{"compound": "monoclinic Cs2TlBiBr6", "space_group": "P21/c", "system": "temperature: 300, bands: hse06, carriers: holes, doping: 19", "method": "AMSET (r²SCAN's bands fitted to HSE06's, with spin-orbit coupling)", "AMSET-predicted Seebeck coefficient α at nh = 10¹⁹ cm⁻³ and T = 300 K [uV/K]": 135}
{"compound": "hexagonal CsIr2In9", "space_group": "P6/mmm", "method": "r²SCAN", "r2SCAN electron-phonon resistivity at room temperature in the lowest-resistivity direction [μΩ cm]": 12.55, "resistivity anisotropy ρ_max/ρ_min (r2SCAN)": 3.82, "phonon contribution to the resistivity at 77 K (Ziman formula, r2SCAN meta-GGA) [μΩ cm]": 5.20, "r2SCAN phonon-limited TCR at room temperature [% per K]": 0.344, "Drude relaxation time at room temperature (r2SCAN) [fs]": 21.6, "unscreened plasma frequency ωp from the r²SCAN functional [eV]": 3.03}